Zn substituting for Ni at the Σ9 (221)[1-10] symmetric tilt grain boundary in CsCl-type NiAl (substituting for Ni 2.7 Å from the boundary plane, one solute atom per 0.74 nm²) was studied in r2SCAN meta-GGA (remark: not checked against measurements), where its segregation energy from a substitutional site in bulk NiAl (negative if bound) equals -0.38 eV.
Within r2SCAN meta-GGA, W in place of an interfacial Ni atom in the NiAl(110)/Ru(0001) coincidence cell (substituting on the most open Ni site, one solute atom per 0.93 nm², matched at 8:15 surface cells, rotated by 30°, Ru strained by -0.2% and -2.2%) (remark: not checked against measurements; an idealized interface, with no sites tried inside the Ru) is found to have a segregation energy from a substitutional site in bulk NiAl (negative if bound) of -0.95 eV.